Calculated properties

Within r2SCAN+rVV10, a (110) slab of NaSbCl2F4 [P-1] is found to have a surface energy σ of 0.1 J/m2.

A (100) slab of Cs3Cu5O4 [C2/m] was studied in r2SCAN+rVV10, where its surface energy σ equals 0.3 J/m2.

Within r2SCAN+rVV10, a (103) slab of BaPdSn3 [I4mm] is found to have a surface energy σ of 0.9 J/m2.

Within r2SCAN+rVV10, a (10-10) slab of Ba3ScTe2S3 [P6_3/mcm] is found to have a surface energy σ of 0.5 J/m2.